[SCAN] Co2Au2In3Sb3 (#156) (remark: doubtful: it includes the strain energy of another functional's geometry): formation energy = -0.1 eV per atom